Simulation summary

| Formula | Space group | System | Functional | Remark | Result |
|---|---|---|---|---|---|
| β-Si3N4 | P63/m | silicon-site indium, q = -1 | PBEsol | its small supercell probably lowers the symmetry | distance from In to N (the 3 nearest N) 2.02 Å; stretching force constant between In and N (the 3 nearest N) 14.3 eV/Å²; distance from In to N (the 4th nearest N) 2.04 Å; stretching force constant between In and N (the 4th nearest N) 12.9 eV/Å² |
| reaction N2H4* → NH2NH* + H* on Ru(0001) precovered with 0.6 cymene per nm² | - | 1.59 nm² cell, cymene: p-cymene | rev-vdW-DF2 | this method missed its lab check on clean surfaces' barriers; any barrier to entering the layer is left out | energy of the transition state relative to the gas-phase reactant -0.62 eV |